Simulation summary

r2SCAN+rVV10 gives a surface Zn atom (bonded to 4 O; 1.3 Å below the adsorbate-free surface's top heavy atom; one of 4 alike) beside reacted GaEt3 (split into C4H10Ga (on O) and C2H5 (on Zn)) on hydroxylated wz-ZnO(0001) (5.6 μ-OH nm⁻²) (surface concentration Γ = 0.92 nm⁻²) (remark: the slab has an unscreened polarization field; other products may be lower) a min. Zn-O bond distance of 1.96 Å and a max. Zn-O bond distance of 2.05 Å.